Computed values

Formula	System	Functional	Remark	Ground-state QTAIM charge of F [e]	F Bader charge (core-hole state, incl. hole charge) [e]
fluorinated monoclinic HfO2(-111), with 18.3 F per nm²	surface F atom (bonded to Hf; 0.5 Å below the adsorbate-free surface's top heavy atom) beside intact adsorbed BuSH, coverage 0.76 per nm²	r2SCAN on r2SCAN+rVV10 geometries	the surface is metastable, as it has a lower form; a bond of the surface opens	-0.68	0.04